DFT results

Crystal  Space group  System  Theory  Remark  Result  experiment
CH₂NH₂(ads) → CHNH₂(ads) + H(ads) on ε-TaN(10-11) (N termination)  -  -  optB88-vdW//rev-vdW-DF2  the same calculation in rev-vdW-DF2 missed its lab check  activation barrier relative to the adsorbed reactant 0.81 eV  -
interstitial F in amorphous In-Ga oxide (In:Ga = 1:2)  -  Fermi level at the conduction band minimum, against ½F2  HISS  a learned potential made the glass; not checked against measurements  standard deviation of the formation energy over sites, charge state -1 0.32 eV  -
O-vacancy defect in a-In-Ga-Zn-O of metal composition In:Ga:Zn = 3:1:2 (atomic)  -  simulation cell of 168 atoms, sample ID 3  HISS + transition-state theory with r2SCAN prefactors  a learned potential made the glass; not checked against measurements; the highest saddle's energy is only estimated; corrected for the glass's own relaxation  diffusion activation energy of the defect (charge state +2, 100–400 °C) 1.66 eV; log10 of the diffusion prefactor in cm²/s (charge +2, 100 to 400 °C) -0.7  -
clean Mo(110)  -  surface Mo atom (bonded to 10 Mo, and to O and C of the adsorbate; level with the adsorbate-free surface's top heavy atom; one of 3 alike) beside intact adsorbed tricarbonyl(1,3-cyclohexadiene)ruthenium, adsorbed at a surface density of 0.89 × 10¹⁴ per cm²  r2SCAN+rVV10  -  minimum Mo–Mo bond length 2.65 Å; Mo-Mo bond length (max) 3.21 Å; Mo–O bond length to the adsorbate 2.16 Å; Mo–C bond length to the adsorbate 2.21 Å  -
In₂O₃(111) (bixbyite, Ia-3, fluorinated surface, 3.4 F/nm²)  -  reaction In* + 3 F* + Si(CH3)3(OCH3)(g) → In vacancy + InF2(OCH3)(g) + SiF(CH3)3(g) at a top In atom (originally bonded to 3 O and 3 F), 1.78 nm² surface cell  RPBE//r2SCAN+rVV10  r2SCAN+rVV10 missed its lab check on which materials etch  ΔE_overall per atom removed 3.57 eV  -
Ge dangling bond (backed by two Si and one Ge) with added H near the interface of SiO2 on relaxed Si0.75Ge0.25(001)  -  located in Si₀.₇₅Ge₀.₂₅, interface 1 at a distance of 0.9 Å  HSE06 hybrid DFT  one site in one model; a lower structure may be missing; this method missed its lab check  binding energy Eb referenced to an isolated H atom, positive for a bound state, with the defect charge unchanged at 0 3.26 eV; binding energy relative to an isolated H atom (positive if bound) with the Fermi level at the valence band maximum of Si₀.₇₅Ge₀.₂₅ 3.26 eV; hydrogen binding energy referenced to the isolated atom (Fermi energy at the center of the Si₀.₇₅Ge₀.₂₅ bandgap, positive if favorable) 3.24 eV; binding energy relative to an isolated H atom with the Fermi level at the conduction band minimum of Si₀.₇₅Ge₀.₂₅ (positive = bound) 2.74 eV  -
beta-gallium(III) oxide  C2/m  Ga-site Co, charge -1, spin 3/2, on the Ga site with 6 O at a mean 2.00 Å, about Cs symmetry, nucleus: Ga with 4 O at 1.84 Å, 3.44 Å from the atom with the most spin, mean of 2 alike  r2SCAN on HSE06 geometries  the isotropic part lacks core polarization; in a test radical the isotropic part was over 25% off the all-electron value  isotropic hf interaction constant a of ⁶⁹Ga 3.62 MHz; dipolar hyperfine coupling T(⁶⁹Ga) (A∥ = A_iso + 2T) 0.34 MHz  -
SnO₂ (P42/mnm) at a substitutional Ge doping level of 8.6×10²⁰/cm³ (3.12% of Sn positions)  -  neutral dopants in a periodic supercell, undoped r2SCAN lattice parameters  r2SCAN meta-GGA  not checked against measurements  mean linear eigenstrain of the cell -0.248 %; c-axis lattice strain upon cell relaxation -0.305 %; strain normal to the c axis if the cell were allowed to relax -0.219 %; linear lattice strain per unit dopant concentration -2.87 Å3; calculated band gap change due to dopant-induced lattice strain alone 0.089 eV  -
F adatom on Cu(100)  -  -  DFT (PBEsol)  not checked against measurements  ΔE_ads from the free atom (negative = exothermic) -4.328 eV  -
wurtzite AlN  P63mc  C on N's site next to Li on Al's site, in its lowest form at each charge  DD-r2SCAN  not checked against measurements  minimum principal component of the elastic dipole tensor, charge state -2, Fermi level at the valence band maximum (positive for expansion) -6.2 eV; middle eigenvalue of the elastic dipole tensor, charge state -2, EF at the valence band maximum (positive for lattice expansion) 20.9 eV; most positive principal value of the elastic dipole tensor for charge state -2, Fermi level pinned at the VBM (positive for an expansive defect) 20.9 eV  -
Y3Ru  Pnma  r2SCAN structure, axes c < a < b  PBEsol + Boltzmann transport with a constant mean free path  not checked against measurements  relative resistivity change in a transverse magnetic field (orbital effect, averaged over three axes, B times mean free path of 100 T nm) 4.5 %; relative resistivity change in a transverse magnetic field (orbital effect, averaged over three axes, B times mean free path of 1000 T nm) 100 %; orbital Δρ/ρ (B ∥ I, three-axis average, Bℓ = 100 T nm) 2.5 %; orbital Δρ/ρ (B ∥ I, three-axis average, Bℓ = 1000 T nm) 42 %  -
chlorine on nitrogen's site in a stack of monoclinic ZrO₂(010) sandwiched between TiN(001) electrodes with 5.5 more oxygen atoms per nm²  -  electrode plane in contact with the oxide, interface 1, first shell of 5 Ti, defect coverage 9.2×10¹³ cm⁻²  HSE06 hybrid DFT  one site in one model; includes a wider rearrangement of the stack; not checked against measurements  E^f at EF of the metal electrode, vs. Cl₂ and N₂ molecules 0.97 eV  -
CdCl2-type NiCl2  R-3m  -  rev-vdW-DF2  open d shells are described poorly without a U; only collinear orders in a small cell were searched  M_tot per f.u. 0.00 μ_B; largest local moment 1.45 μ_B  ordered moment = 2.11 μB (CdCl2 type, for Ni)
the gas-phase dissociation SiH2(OMe2) → SiH(OMe2) + H  -  -  CCSD(T)//ωB97X-D3(BJ)  not checked against measurements  energy required to break the bond at T = 0 K 3.31 eV  -
amorphous HfOF₂ (a-HfOF₂)  -  reaction HfBr2* + F* + SiBr4(g) → HfBr3* + SiFBr3(g) at a top Hf atom (originally bonded to 6 F), 1.39 nm² surface cell  ωB97M-V//r2SCAN+rVV10  not checked against measurements; a state may be metastable; one site of one small amorphous model  reaction energy of the ligand uptake step -0.18 eV  -
Cu_i in amorphous MgSiO₃  -  charge +1, Fermi level at the gap centre, ⟨lowest-energy site⟩ averaged over the simulation cells  r2SCAN+rVV10 on r2SCAN geometries  not checked against measurements; a learned potential made the glass; the glass settled further in some cells  solution energy with respect to elemental bulk Cu 0.72 eV; E_sol vs. isolated Cu atom -3.42 eV  -